Simulation summary

Compound  Case  Functional  Remark  Quadrupole interaction constant C_Q of the ⁷¹Ga nucleus [MHz]
amorphous In-Ga-Zn oxide (In:Ga:Zn = 1:2:1)  Ga atom (bonded to 5 O at 1.85 to 2.09 Å) (the lower in coupling of 2 such), defect-free, quenched sample 2  LAK on r2SCAN geometries  such values missed their lab check; a learned potential made the glass  -15.4